Calculations on Ta3Be2AlC (space group Fd-3m) with r2SCAN meta-GGA yield a D_calc of 10.79 g/cm^3, an energy relative to competing phases of 40 meV/atom, a cohesive energy of 6.53 eV per atom and a N(EF) of 0.30 per eV per atom.
Calculations on a (11-20)-oriented Sr6ScAl(BO3)6 surface (space group R-3) with r2SCAN meta-GGA yield an ionization potential of 3.82 eV.
Calculations on Bi12GeO20 (space group I-4) with HSE06 hybrid DFT yield a magnetization M of 0.00 Bohr magnetons per atom.
With GGA-PBEsol, we obtain for PbLuMn2Te8 (space group P4mm) a largest local moment of 3.67 Bohr magnetons, a saturation magnetic polarisation Js of 0.00 T, a Fermi-level spin polarization magnitude of 0.00 % and a ferromagnetic stabilization energy relative to the lowest competing magnetic order of -490 meV per magnetic atom.